Simulation summary

r2SCAN+D3(BJ) predicts that a freestanding sheet of HfZrTi$_2$S$_8$ [No. 12] (layer count 2) (remark: doubtful) has a CBM effective mass of 0.50 m0.
r2SCAN gives Mg$_2$SbAsTe$_4$Br$_2$ [No. 8] (remark: doubtful) a CBM effective mass of 0.34 m0.
PBEsol gives CaBiS$_2$Br [No. 12] a CBM effective mass of 0.36 m0.
PBEsol gives Li3Ta2NbCo3Al3 [Imm2] (remark: doubtful) a CBM effective mass of 0.35 m0.
r2SCAN gives MgGa$_2$S$_2$Se$_2$ [No. 1] a CBM effective mass of 0.25 m0.
optB88-vdW predicts that KGeF$_2$Cl [No. 11] (remark: doubtful) has a CBM effective mass of 0.63 m0.
PBEsol predicts that Sc$_2$LiAgSe$_4$ [No. 46] has a CBM effective mass of 0.63 m0.
HISS gives RbKSe5 [Cm] a CBM effective mass of 0.68 m0.